DFT results

1. metathesis reaction TaF5 + SiH(CH3)3 → TaHF4 + SiF(CH3)3 in the gas phase: ωB97X-D3(BJ) interatomic distance R(Ta-H) of the newly created bond in the first product 1.75 Å, MBO(Ta–H) for the new bond in the first product 0.98, q_Hirshfeld(Ta) in product 1 0.94 e, newly formed Si–F bond distance in product 2 1.62 Å, Mayer bond order of the second product's new silicon–fluorine bond 1.07, q(Si) (Hirshfeld, second product) 0.45 e
2. gas-phase abstraction TaH3Cp2 + H → TaH2Cp2 + H2: ωB97X-D3(BJ) Ta–H interatomic distance for the bond that reacts in the first reactant 1.77 Å, MBO(Ta–H) for the reacting bond in the first reactant 0.92, Hirshfeld charge q_Ta in reactant 1 0.25 e